HSE06 hybrid DFT predicts that CaRuO3 (R-3c) (remark: doubtful) has a magnetic moment per atom of 0.40 μ_B/atom. r2SCAN meta-GGA gives an As_Ni center (site 2 of 2) in T′-La438 (substitution level 1/6) a DOS near EF (about ±0.4 eV) of 0.147 states/eV per atom, a spin polarisation near the Fermi level of -8.75 %, a total spin magnetic moment of the cell of 4.646 μ_B and a max. atomic spin moment ms of 1.127 μ_B. DFT (PBEsol) gives an Al_i^0 center in cubic La5Ru3Al2 (I2_13) (vs. pure elements, 40 atoms/cell) (remark: doubtful) a ΔEf of 1.73 eV. HISS gives a (100)-oriented orthorhombic GaAl2As3 surface (Pmn2_1) (12.1 Å thick film) a calculated min. direct gap of 2.202 eV. r2SCAN meta-GGA gives a Mg_Zn center in monoclinic Ca3Zn2As4 (C2/m) (substitution level 1/8) an energy of substitution of -0.53 eV. DFT-LDA predicts that tetragonal ZnGa2Po4 (I-42m) (remark: doubtful: it includes the strain energy of another functional's geometry) has a formation energy from the elements of -0.07 eV per atom. r2SCAN meta-GGA predicts that a (10-10)-oriented trigonal MgZn2F6 surface (P-31m) (4.4 Å thick film) has a conduction band minimum below the vacuum level of 3.01 eV. r2SCAN meta-GGA gives a V_Ni^0 center (site 2 of 2) in rhombohedral SrNi2TeO6 (R3) (40-site supercell) an average nearest-neighbor outward relaxation at the defect site of 0.163 Å and a largest displacement of a host atom of 0.303 Å. r2SCAN+rVV10 predicts that a C_N center (site 2 of 4) in rhombohedral Y6ScGaN8 (R-3m) (substitution level 1/24) has a total spin magnetic moment of the cell of 1 μ_B and a max. atomic spin moment ms of 0.577 μ_B. DFT-LDA predicts that a V_Zn^0 center in tetragonal AgCu3Zn4 (P4/mmm) (vs. pure elements, 32 atoms/cell) (remark: doubtful: it includes the strain energy of another functional's geometry) has a ΔEf of 1.88 eV. PET-OMat-S (machine-learned potential) predicts that a (100)-oriented orthorhombic zinc tin nitride surface (Pna2_1) (8.8 Å thick film) has a γ_surf of 1.34 J/m2. DFT-LDA predicts that a (0001)-oriented film of Li2NiO2 (film thickness ~10 Å) has a max. atomic spin moment ms of 1.489 μ_B. r2SCAN meta-GGA gives vanadium incorporated on the Ta sublattice (site 3 of 4) in monoclinic ordered Ta0.8Nb0.2N (Cm) (substitution level 1/12) an energy of substitution of 0.23 eV. DFT (PBEsol) predicts that a (010)-oriented film of SrAu2AgGe (~9 Å thick ({100} of the parent tetragonal lattice)) has an a of 4.399 Å, a cell length b of 10.90 Å, a mean nearest-neighbour (NN) spacing of 2.680 Å and a distance between the outermost atomic planes of 7.682 Å. DFT-LDA predicts that a V_Au^0 center (site 1 of 2) in tetragonal Ca8PdAu5 (I-4) (28-site supercell) has a DOS near EF (about ±0.4 eV) of 0.555 states/eV per atom. N12 gives a C_i^0 center in cubic Sc2AgGa (Fm-3m) (vs. pure elements, 32 atoms/cell) (remark: doubtful: it includes the strain energy of another functional's geometry) a ΔEf of 0.61 eV. rMS-RPBEl gives monoclinic NbW3Ni4Ge4 (Pm) (remark: doubtful: it includes the strain energy of another functional's geometry) a formation energy from the elements of -0.21 eV per atom. DFT (PBEsol) gives orthorhombic dicobalt nitride (Co2N) (Pnnm) a DOS near EF (about ±0.4 eV) of 0.879 states/eV per atom. SG4 gives Ba2Zr3O8 (C2/m) a calculated E_gap of 3.91 eV. r2SCAN meta-GGA gives a (11-20) film of K2CuCoH6 (about 11 Å thick (on the ordered crystal's own axes), with F for the outermost H) a conduction band minimum below the vacuum level of 3.34 eV. HSE06 hybrid DFT predicts that a (110)-oriented monoclinic Mg2PdAu8 surface (C2/m) (7.8 Å thick film) has a work function φ of 4.29 eV. HSE06 hybrid DFT predicts that C substituting for N (next to 3 Mo and 3 W) in TaW2MoN4 (P-6m2) (1 in 16) (remark: doubtful: it includes the strain energy of another functional's geometry) has an energy of substitution of -0.06 eV. DFT-LDA predicts that tetragonal CaIr2GaSi (P4/nmm) (remark: doubtful: it includes the strain energy of another functional's geometry) has a formation energy from the elements of -0.81 eV per atom. r2SCAN meta-GGA predicts that a Ta_Co^0 center in tetragonal TaCo2Cu (P4/mmm) (32-site supercell) has a DOS near EF (about ±0.4 eV) of 0.467 states/eV per atom.